Computed values

clean (0001) surface of ruthenium, reaction Ru(acac)3 → Ru(acac)2* + acac* (Ru(acac)3 = tris(acetylacetonato)ruthenium) at a full inhibitor layer of bis(dimethylamino)dimethylsilane (bound by SiMe2(NMe2)2 → SiC6H17N2* + ½ H2; 1.9 per nm²), less one molecule per cell,, 1.57 nm² surface unit cell / r²SCAN+rVV10 / reacting Ru-O distance at the transition state, shortest of 3 2.73 Å / longest of 3 reacting Ru–O distances in the TS geometry 3.27 Å / d(Ru–Ru) of the reacting atoms at the TS 2.76 Å